DFT results

crystal  symmetry  theory  index of refraction at 589 nm for light polarized perpendicular to the ab-plane  index of refraction for a-polarized light (589 nm)  refractive index along the b axis at 589 nm
CaY2PtO6  P21/c  r²SCAN shifted to the HSE06 gap  2.12  2.15  2.17